Computed values

We ran DFT (PBEsol) on the (100) surface of MoGeSi (I4mm) (9.8 Å film) (remark: doubtful: it includes the strain energy of another functional's geometry) and found that its surface energy σ is 2.52 J m-2. We ran MS2 on the (11$\bar{2}$0) surface of GaInAsSb (P3m1) (6.6 Å film) (remark: doubtful: it includes the strain energy of another functional's geometry) and found that its surface energy σ is 0.52 J m-2. We ran DFT (PBEsol) on the (11-20) surface of wurtzite BP (P63mc) (4.8 Å film) (remark: doubtful: it includes the strain energy of another functional's geometry) and found that its surface energy σ is 1.94 J m-2. We ran PET-OMAD-S (machine-learned potential) on the (100) surface of TaSiAs (P4/nmm) (5.3 Å film) and found that its surface energy σ is 2.13 J m-2. When the (010) surface of GaAlP2 (Pmc21) (20.2 Å film) is calculated with PET-OMat-S (machine-learned potential), the surface energy σ is 0.63 J m-2. When the (111) surface of cuprite (red copper oxide) (4.9 Å film) is calculated with DFT (PBEsol), the surface energy σ is 0.91 J m-2. When the (110) surface of TiTaSi$_{4}$ (F222) (6.2 Å film) is calculated with DFT (LDA), the surface energy σ is 2.83 J m-2. When the (010) surface of Pb$_{6}$SSe$_{5}$ (C2/m) (6.6 Å film) is calculated with MACE-MPA-0 (machine-learned potential), the surface energy σ is 0.40 J m-2. We ran DFT (PBE) on the (110) surface of half-Heusler LuAuSn (7.0 Å film) (remark: doubtful: it includes the strain energy of another functional's geometry) and found that its surface energy σ is 1.33 J m-2. We ran DFT (PBE) on the (001) surface of tetragonal tungsten silicide (3.9 Å film) (remark: doubtful: it includes the strain energy of another functional's geometry) and found that its surface energy σ is 2.39 J m-2. We ran MACE-MPA-0 (machine-learned potential) on the (110) surface of CsCl-type ruthenium monoaluminide (10.5 Å film) and found that its surface energy σ is 2.30 J m-2. When the (001) surface of rock-salt yttrium(III) nitride (17.2 Å film) is calculated with PET-MAD-S 1.6 (machine-learned potential), the surface energy σ is 1.16 J m-2. We ran DFT (LDA) on the (010) surface of AgTlTe (Pnma) (9.7 Å film) (remark: doubtful: it includes the strain energy of another functional's geometry) and found that its surface energy σ is 0.38 J m-2. When the (100) surface of MgPb (Pmma) (10.7 Å film) is calculated with PET-MAD-S 1.6 (machine-learned potential) (remark: doubtful), the surface energy σ is 0.37 J m-2. Experimentally, ZnTe (F-43m) has a surface energy of 0.56 J/m² ((110) face, fracture energy, fracture experiments). When the (10-10) surface of wurtzite ZnTe (P63mc) (11.1 Å film) is calculated with MACE-MPA-0 (machine-learned potential), the surface energy σ is 0.18 J m-2. When the (110) surface of B2 NiMn (8.1 Å film) is calculated with DFT (PBE) (remark: doubtful: it includes the strain energy of another functional's geometry), the surface energy σ is 1.71 J m-2. We ran PET-OMat-S (machine-learned potential) on the (11$\bar{2}$0) surface of KMgNiO$_{6}$I (P312) (10.4 Å film) and found that its surface energy σ is 0.98 J m-2. We ran r2SCAN+D3(BJ) on the (101) surface of θ-Al$_{2}$Cu (9.4 Å film) (remark: doubtful: it includes the strain energy of another functional's geometry) and found that its surface energy σ is 1.53 J m-2. We ran Stillinger-Weber (force field) on the (11$\bar{2}$0) surface of wurtzite zinc monosulfide (P6$_{3}$mc) (7.7 Å film) and found that its surface energy σ is 1.19 J m-2. We ran SevenNet-0 (machine-learned potential) on the (100) surface of rutile VO2 (P42/mnm) (4.6 Å film) and found that its surface energy σ is 0.65 J m-2. When the (0001) surface of Fe$_{3}$Ge (P6$_{3}$/mmc) (6.1 Å film) is calculated with SevenNet-l3i5 (machine-learned potential), the surface energy σ is 1.21 J m-2. When the (110) surface of CoNi$_{2}$Al$_{3}$ (P4/mmm) (8.0 Å film) is calculated with DFT (LDA) (remark: doubtful: it includes the strain energy of another functional's geometry), the surface energy σ is 2.18 J m-2. When the (001) surface of ZrSi2-type hafnium disilicide (9.1 Å film) is calculated with PET-MAD-S 1.6 (machine-learned potential), the surface energy σ is 1.78 J m-2. When the (100) surface of RuCuAl$_{4}$ (I422) (11.9 Å film) is calculated with vdW-DF-C09 (remark: doubtful: it includes the strain energy of another functional's geometry), the surface energy σ is 2.05 J m-2.